Calculated properties

## interface between CuZn(110) and TiB(210) (FeB structure)
r2SCAN+rVV10 results
work of separation: 3.42 J/m²
work of adhesion (at most twice the metal's surface energy): 3.23 J/m²
contact angle: 0 degrees
spacing: 1.64 Å

## P42/m La2Pd2O5(110) on Pnma LaRhO3(110)
r2SCAN+rVV10 results
work of separation: 2.12 J/m²
shortest distance across: 2.07 Å
interface dipole: -0.69 eV

## film of hexagonal CuAlO$_{2}$(10$\bar{1}$0) on RuP$_{2}$(101)
r2SCAN+rVV10 results
work of separation: 1.01 J/m²
shortest distance across: 1.70 Å
interface dipole: -1.06 eV

## film of Ni$_{2}$In$_{3}$(01$\bar{1}$1) on SrTiO$_{3}$(110)
r2SCAN+rVV10 results
remark: this method failed a lab check: work of separation
work of separation: 0.77 J/m²

## I4/mcm Ta2Ni(101) on I4/m Zr5Te4(110)
r2SCAN+rVV10 results
work of separation: 2.17 J/m²
shortest distance across: 2.60 Å
contact potential: 0.85 eV

## film of TiW(110) [bcc (110)] on La$_{2}$Hf$_{2}$O$_{7}$(110)
r2SCAN+rVV10 results
remark: this method failed a lab check: work of separation
work of separation: 1.43 J/m²

## P6422 TaSi2(0001) on Pm-3m SrMg(110)
r2SCAN+rVV10 results
work of separation: 2.03 J/m²
shortest distance across: 2.64 Å
contact potential: 1.39 eV

## RuAl(110) on TiSi2(010) (C54 structure)
r2SCAN+rVV10 results
remark: this method failed its lab check
work of separation: 4.14 J/m²
work of adhesion (at most twice the metal's surface energy): 4.14 J/m²
contact angle: 58 degrees